## sodium chromate (space group I-42m), v<sub>Na</sub><sup>0</sup> defect, 28-atom cell, from the pure elements
DFT (LDA) results
remark: doubtful: it includes the strain energy of another functional's geometry
E<sub>f</sub>: 5.13 eV

## gold indium antimonide AuInSb (space group P3m1), v<sub>In</sub><sup>0</sup> defect, 27-atom cell, from the pure elements
DFT-PBEsol results
E<sub>f</sub>: 0.82 eV